We ran DFT-r2SCAN on an O atom (bonded to 1 In and 2 Ga; 3.51 Å from the defect) at an O vacancy (charge 0; the missing O was bonded to 2 In and 2 Zn; nearest metals In at 1.4 Å, Zn at 1.8 Å, In at 2.4 Å, Zn at 2.8 Å and In at 3.8 Å) in non-crystalline InGaZnO₄ (remark: not checked against measurements; a learned potential made the glass; with the core hole its sign may differ) and found that its O 1s binding energy shift without final-state effects, relative to the O average in the defect-free film is 0.13 eV and its initial-state O 1s core-level shift (CLS) from the same atom's binding energy in the pristine structure is -0.05 eV.